First-principles data

Pd₂NiAu₃Sn₆(110) surface (space group C2/m, No. 12), slab thickness = 12.1 Å | DFT (LDA) | density of states N(E) averaged over approximately EF ± 0.2 eV: 0.520 states/eV per atom
CaTi2N3 (space group Immm), (010) surface, 4.1 Å film | DFT (PBEsol) | density of states N(E) averaged over approximately EF ± 0.2 eV: 0.454 states/eV per atom
Zr₂AlC(112̄0) surface (space group R3̄m, No. 166), slab thickness = 8.2 Å | hybrid DFT (HSE06) | density of states N(E) averaged over approximately EF ± 0.2 eV: 0.505 states/eV per atom
Zr3CoBi (space group P21/m), (001) surface, 13.9 Å film | r2SCAN+rVV10 | density of states N(E) averaged over approximately EF ± 0.2 eV: 0.862 states/eV per atom
rock-salt neptunium monoselenide(110) surface, slab thickness = 12.1 Å | DFT (LDA) | density of states N(E) averaged over approximately EF ± 0.2 eV: 4.227 states/eV per atom | spin polarisation of the electronic states near the Fermi level: 86.92 % | largest atomic spin magnetic moment: 3.791 μB
AuNiBi2 (space group P-3m1), (10-10) surface, 15.0 Å film | vdW-DF3-opt1 (remark: doubtful) | density of states N(E) averaged over approximately EF ± 0.2 eV: 0.498 states/eV per atom
NbCoP (space group P6̄2m, No. 189) | HISS | density of states N(E) averaged over approximately EF ± 0.2 eV: 0.440 states/eV per atom
Ru₃CoNi₂(010) surface (space group Cm, No. 8), slab thickness = 5.2 Å | BEEF-vdW | density of states N(E) averaged over approximately EF ± 0.2 eV: 1.483 states/eV per atom | spin polarisation of the electronic states near the Fermi level: 0.04 % | largest atomic spin magnetic moment: 1.592 μB
Ta₅Mo₂ (space group C2/m, No. 12) | optB88-vdW | density of states N(E) averaged over approximately EF ± 0.2 eV: 0.888 states/eV per atom
Mg₂Y(001) surface (space group I4₁/amd, No. 141), slab thickness = 6.9 Å | hybrid DFT (HSE06) | density of states N(E) averaged over approximately EF ± 0.2 eV: 0.602 states/eV per atom
Ti6Ni7 (space group R-3m), (10-11) surface, 4.0 Å film | DFT (LDA) | density of states N(E) averaged over approximately EF ± 0.2 eV: 1.527 states/eV per atom
CaMn₂Bi₂(010) surface (space group P2₁/m, No. 11), slab thickness = 8.1 Å | hybrid DFT (HSE06) (remark: not the ground state) | density of states N(E) averaged over approximately EF ± 0.2 eV: 0.317 states/eV per atom | spin polarisation of the electronic states near the Fermi level: 39.42 % | largest atomic spin magnetic moment: 4.465 μB
BaSrRhO₃(100) surface (space group C2/m, No. 12), slab thickness = 19.6 Å | r2SCAN+D3(BJ) | density of states N(E) averaged over approximately EF ± 0.2 eV: 0.353 states/eV per atom
TiMo3 (space group Immm) | hybrid DFT (HSE06) | density of states N(E) averaged over approximately EF ± 0.2 eV: 0.496 states/eV per atom | average Fermi velocity: 5.787 10⁵ m/s
V3Mo3Sb2 (space group R32), (10-10) surface, 6.1 Å film | DFT (LDA) | density of states N(E) averaged over approximately EF ± 0.2 eV: 0.908 states/eV per atom
GdFe₂B₂ (space group I4/mmm, No. 139) | HSEsol | density of states N(E) averaged over approximately EF ± 0.2 eV: 0.317 states/eV per atom | spin polarisation of the electronic states near the Fermi level: -31.20 % | largest atomic spin magnetic moment: 7.075 μB